Calculated properties

Crystal & Case & Theory & Remark & Result \\
\hline
zinc blende AlN with Li on 2.08% of the cation sites and Hf on 4.17% of the cation sites & stress-free, one quasi-random Al45Hf2LiN48 cell & GGA-PBEsol & the same calculation in HSE06 missed its lab check & calculated energy gap (counting any defect levels) 1.9 eV \\
polar Pca2₁ phase of Hf0.5Zr0.5O2 with 6.25 cat.% Si and 6.25 cat.% Ce & relaxed lattice parameters and positions (zero stress), one Hf14Zr14Si2Ce2O64 SQS, no configurational averaging & HSE06 on r2SCAN+rVV10 geometries & not checked against measurements & calculated energy gap (counting any defect levels) 4.1 eV \\
Hf0.5Zr0.5O2 + 6.25 at.% Sc + 3.12 at.% W (cation basis), orthorhombic Pbca, antipolar & relaxed lattice parameters and positions (zero stress), one Zr15Hf14Sc2WO64 SQS, no configurational averaging & GGA-PBEsol & not checked against measurements & calculated energy gap (counting any defect levels) 2.6 eV \\
Sc-doped zinc-blende Zn0.67Mg0.33O (12.5% of cation sites) with 6.25% compensating cation vacancies & relaxed lattice parameters and positions (zero stress), one Zn23Mg16Sc6O48 SQS, no configurational averaging & DFT-LDA & the same calculation in HSE06 missed its lab check & calculated energy gap (counting any defect levels) 1.6 eV \\
non-polar orthorhombic (Pbcn) Hf0.5Zr0.5O2 with Ba on 6.25% of the cation sites and Nb on 12.5% of the cation sites & stress-free, one quasi-random Hf13Zr13Nb4Ba2O64 cell & HSE06 on r2SCAN+rVV10 geometries & not checked against measurements & calculated energy gap (counting any defect levels) 4.6 eV \\
tetragonal (P42/nmc) Hf0.5Zr0.5O2 with Tm on 12.5% of the cation sites and compensating vacancies on 3.12% of the O sites & stress-free, one quasi-random Hf14Zr14Tm4O62 cell & HSE06 hybrid DFT & not checked against measurements; the tetragonal cell is distorted, and is tetragonal only on average; 4f levels left out & calculated energy gap (counting any defect levels) 5.6 eV \\
polar orthorhombic (Pca21) Hf0.75Zr0.25O2 with Gd on 12.5% of the cation sites and compensating vacancies on 3.12% of the O sites & stress-free, one quasi-random Hf21Zr7Gd4O62 cell, uniform polarization reversal through the tetragonal structure & HSE06 on r2SCAN+rVV10 geometries & 4f levels left out & calculated energy gap (at the transition state) 5.6 eV \\
zinc blende AlN with P on 4.17% of the anion sites & no external stress, supercell composition Al48P2N46 & r2SCAN+rVV10 & the same calculation in HSE06 missed its lab check & calculated energy gap (counting any defect levels) 2.7 eV \\